formula & space group & method & result \\
\hline
MnCoPt4Al2 & R-3m & PET-OMat-S (machine-learned potential) & atomic volume 14.5 Å³ per atom \\
Hf$_2$TiSe$_6$ & P$\bar{3}$m1 & vdW-DF-cx & ΔE$_f$ -1.32 eV per atom \\